Crystal; Theory; Remark; Work of separation W_sep [J/m2]; Work of adhesion W_ad (at most 2γ_metal) [J/m2]; Young–Dupré contact angle [deg]
CuZn (110) deposited on LiGaO₂ (010); r2SCAN+rVV10; this method failed a lab check: a work of adhesion's change between two substrates; 1.13; 1.13; 108